Simulation summary

Within r2SCAN, the TaNiP (0 1 0) surface in Pnma, orthorhombic (thickness t = 3.6 Å) is found to have an average nearest-neighbor distance of 2.330 angstrom, a distance between the top and bottom atomic planes of the slab of 2.176 angstrom and a shortest nearest-neighbor distance of 2.218 angstrom. Co₂PtNi₈ in C2/m, monoclinic was studied in SevenNet-l3i5 (machine-learned potential), where its lowest optical phonon frequency at Γ (imaginary shown as negative) equals 115.3 1/cm.